{"compound": "Rb2ScSi4O10F", "space_group": "I4/m", "method": "DFT (r2SCAN)", "rms displacement of O along c at 298 K [Å]": 0.112, "298 K rms displacement ⟨u_⊥c²⟩^(1/2) of oxygen atoms [Å]": 0.107, "rms displacement of F along c at 298 K [Å]": 0.072, "298 K rms displacement ⟨u_⊥c²⟩^(1/2) of fluorine atoms [Å]": 0.143}
{"compound": "NiVO4", "space_group": "C2/m", "method": "r2SCAN+U", "rms displacement of O along the a axis at 298 K [Å]": 0.085, "square root of the b-axis mean-square displacement of O at 298 K [Å]": 0.085, "rms displacement of O along c at 298 K [Å]": 0.096}
{"compound": "Ta3SBr7", "space_group": "Cm", "method": "r2SCAN+rVV10", "rms displacement of Ta along the a axis at 298 K [Å]": 0.077, "square root of the b-axis mean-square displacement of Ta at 298 K [Å]": 0.076, "rms displacement of Ta along c at 298 K [Å]": 0.090, "rms displacement of S along the a axis at 298 K [Å]": 0.092, "square root of the b-axis mean-square displacement of S at 298 K [Å]": 0.091, "rms displacement of S along c at 298 K [Å]": 0.096}
{"compound": "SrAc2H4S2", "space_group": "I4/mmm", "method": "DFT (r2SCAN)", "rms displacement of S along c at 298 K [Å]": 0.097, "298 K rms displacement ⟨u_⊥c²⟩^(1/2) of sulfur atoms [Å]": 0.084}